DFT results

Formula, Space group, Theory, DOS within ~0.2 eV of EF [states/eV per atom], Spin polarisation in the vicinity of the Fermi level [%], Maximum local spin moment [μ_B]
Fe4Co3Mn, No. 123, LAK, 0.322, -16.84, 3.027